{"compound": "bare CoSi2(111), ending in a Si-Co-Si trilayer", "system": "P atom (bonded to 3 Si and Co of the surface) of reacted PCl3 (split into P (on Co and Si), 2 × Cl (on Si) and Cl (on Co and Si)), coverage 0.91 per nm²", "method": "PBEsol ΔSCF on r2SCAN+rVV10 geometries", "remark": "not checked against measurements; other products may be lower", "XPS chemical shift of P 2p3/2 vs. P bonded to 3 Cl in PCl3(g) (adsorbate-free surface work function added) [eV]": -5.13}
{"compound": "AuAl2", "space_group": "Fm-3m", "system": "Sc on Au's site", "method": "PBEsol on r2SCAN geometries", "remark": "not checked against measurements", "solution energy of Sc relative to bulk Sc and bulk Au [eV]": 2.97}
{"compound": "β-Si3N4(0001) with 6.0 NH2 and 6.0 NH per nm²", "system": "reaction N-H* + Y(MeCp)3 → N-Y(MeCp)2* + MeCpH (first ligand exchange), 1.50 nm² cell", "method": "RPBE//r2SCAN+rVV10", "remark": "not checked against measurements", "E(pre-reaction complex) − E(surface) − E(gas-phase reactant) [eV]": 0.89, "overall reaction energy ΔE (isolated reactants → isolated products) [eV]": 1.18, "reaction energy from separated reactants to separated products at the most favorable site found [eV]": 1.13, "net energy change for adsorption plus surface reaction, starting from separated reactants and excluding product desorption [eV]": 1.72, "energy of desorption of the volatile reaction product [eV]": -0.53}
{"compound": "thermal ALD cycle Ni(CO)4 → purge → Al(CH3)3 → purge → H2 → purge for NiAl on the Al-terminated (100) surface of NiAl", "system": "doses: 10 Pa for 2 s then 100 Pa for 10 s then 100 Pa for 10 s, with 5 s purges", "method": "a mean-field microkinetic model on r2SCAN+rVV10//rev-vdW-DF2 (worse than guessing on published processes)", "remark": "this model missed its lab check; growth from the precursor alone may be false; the model has no sink for the precursor's carbon, so any that stays limits growth; saturation is unsure, as dense layers rebuild the surface; no growth of NiAl, with solid C favoured; that may be false, as this functional puts deposition too far uphill; the precursor alone deposits more if its residues can form a compound; not yet steady", "net Al atom uptake per ALD cycle at 200 °C [atoms/nm²]": 0.021, "net Ni atom uptake per ALD cycle at 200 °C [atoms/nm²]": 0.0080}